Computed values

compound	case	functional	remark	relative energy of the parent bulk polymorph, referenced to bulk monoclinic P21/c [meV per cation]
Pca2_1 ZrO$_{2}$ (010) slab in vacuum (4 cation layers)	polarization along c, fluorine substituted for oxygen 2:1 on both surfaces, 2 O replaced per surface per 27 Å² cell	PBEsol on r2SCAN+rVV10 geometries	not checked against measurements	52.3
a free-standing (110) film of 6 cation layers cut from tetragonal (P42/nmc) Hf0.5Zr0.5O2	indexed on a 3.6 × 3.6 × 5.2 Å cell, Hf and Zr in alternate planes, with 1 × (O replaced by 2 F) on each face per 26 Å² cell	LDA on r2SCAN+rVV10 geometries	not checked against measurements	84.7
a free-standing (101) film of 8 cation layers cut from polar orthorhombic (Pca21) HfO2	polar axis c, with 1 × (3 O replaced by 2 N) on each face per 36 Å² cell, faces named by its polarization as cut	HSE06 on r2SCAN+rVV10 geometries	not checked against measurements	72.4